First-principles data

SrZn2F6 (C2/m) by SevenNet-0 (machine-learned potential) -> minimum optical phonon frequency ω_min at the Γ point (imaginary modes negative) 73.51 1/cm
LiAgPbN2 (P-4m2, #115) by SevenNet-l3i5 (machine-learned potential) -> E_f 0.62 eV atom⁻¹